Calculated properties

Co2Si2Ge in P-3m1 | DFT-r2SCAN | (ρλ)_c 31.12 10⁻¹⁶ Ω m²